Within r2SCAN+SOC, a (001)-oriented FeB-type ZrGe surface (13.4 Å film) (remark: doubtful: it includes the strain energy of another functional's geometry) is found to have a surface energy of 1.41 J/m².

A neutral Ba vacancy (14-fold site) in Ba3Al5 (P63/mmc) (32-atom cell, Al-rich) was studied in MS-B86bl (remark: doubtful: it includes the strain energy of another functional's geometry), where its formation energy equals 1.44 eV.

Within PBEsol+U, the (010) surface of BaNiF4 (Cmc21) (21.6 Å film) is found to have a magnetic moment of 0.33 μB per atom.

Within r2SCAN+SOC, Zr at the W position (Zr_W) (next to 8 W) in V3W5 (No. 229) (1 in 20) is found to have a density of states within about 0.4 eV of the Fermi level of 0.724 states/eV per atom.

Pb at the Ga position (Pb_Ga) in Ga2Si2O7 (No. 14) (1 in 8) was studied in hybrid DFT (HSE06), where its computed widest gap near the Fermi level equals 2.415 eV, its computed gap between filled and empty levels equals 1.225 eV, its net spin moment of the cell equals 1 μB and its largest spin moment on one atom equals 0.196 μB.

Y2TiInN (No. 123) was studied in DFT (PBEsol), where its bulk modulus equals 105 GPa.

Within DFT (PBEsol), Mn3Fe3Ni (No. 160) (remark: doubtful) is found to have a density of states within about 0.4 eV of the Fermi level of 1.204 states/eV per atom, a spin polarisation near the Fermi level of 14.64 % and a largest spin moment on one atom of 2.297 μB.

A neutral Sb vacancy (V_Sb) (site 3 of 4) in In3Al3P2Sb4 (No. 1) (24-atom cell, from the pure elements) was studied in rSCAN (remark: doubtful: it includes the strain energy of another functional's geometry), where its formation energy equals 2.32 eV.

Within hybrid DFT (HSE06), a (10-10)-oriented Ag5Cu4 surface (No. 157) (12.4 Å film) is found to have a computed band gap of 0.00 eV.

Within hybrid DFT (HSE06), Zr2ZnAl (No. 139) (remark: doubtful: it includes the strain energy of another functional's geometry) is found to have a formation energy of -0.37 eV per atom.

Within DFT (PBEsol), a (10-10)-oriented CdO surface (No. 176) (4.9 Å film) is found to have a surface energy of 0.92 J/m². As measured, CdO (Fm-3m) has a mean surface energy of 0.5 J/m² (rough surface enthalpy from heat of dissolution of powder, heat of solution calorimetry).

Within HSE12, a (101)-oriented Sc2BiO2 surface (No. 139) (10.5 Å film) (remark: doubtful) is found to have a density of states within about 0.2 eV of the Fermi level of 0.076 states/eV per atom.

Cl at the O position (Cl_O) in Ra2FeTaO6 (No. 225) (1 in 24) was studied in DFT (r2SCAN) (remark: not the ground state), where its mean distance from the doped site to its 2 nearest neighbours equals 2.461 Å and its change in volume per atom equals 5.187 %.

Sb at the Bi position (Sb_Bi) (site 1 of 2) in Sr2Bi2O5 (No. 62) (1 in 8) was studied in hybrid DFT (HSE06), where its computed widest gap near the Fermi level equals 3.075 eV and its computed gap between filled and empty levels equals 3.075 eV.

Zr2Fe3Si (No. 194) was studied in HISS, where its computed band gap equals 0.00 eV.

Re at the Mn position (Re_Mn) in NbMnRu2 (No. 123) (1 in 8) was studied in PET-OMat-S (machine-learned potential), where its substitution energy equals 1.01 eV.

Within DFT (LDA), a neutral Sn vacancy (V_Sn) in SnPt3S4Se4 (No. 156) (48-atom cell, from the pure elements) (remark: doubtful: it includes the strain energy of another functional's geometry) is found to have a formation energy of 5.07 eV.

Within DFT (PBEsol), Ta2AlRh5 (No. 42) (close pair) is found to have a density of states within about 0.4 eV of the Fermi level of 0.389 states/eV per atom and an interaction energy of the pair (negative for attraction) of 0.644 eV.

Within HLE16, a (11-20)-oriented B2PSb surface (No. 160) (5.2 Å film) is found to have a work function of 6.42 eV.

SrCaY4O8 (F-43m) was studied in OFR2, where its electron effective mass equals 0.45 electron masses.

Within DFT (r2SCAN), a (001)-oriented PtPd3Ag2 surface (No. 11) (8.4 Å film) is found to have a work function of 4.75 eV.

Pt at the Ir position (Pt_Ir) (site 2 of 3) in Ru3Ir (No. 156) (11.1% Pt) was studied in DFT (r2SCAN), where its lattice constant a equals 2.718 Å, its lattice constant c equals 25.81 Å, its mean distance from the doped site to its 12 nearest neighbours equals 2.714 Å and its change in volume per atom equals 0.192 %.

a (001)-oriented Co4Ni surface (No. 71) (18.3 Å film) was studied in DFT (r2SCAN), where its density of states within about 0.2 eV of the Fermi level equals 0.888 states/eV per atom, its spin polarisation near the Fermi level equals -71.33 % and its largest spin moment on one atom equals 1.978 μB.

Within PET-OMat-S+D3(BJ) (machine-learned potential), MgAl2Se2S2 (No. 5) is found to have a bulk modulus of 44 GPa.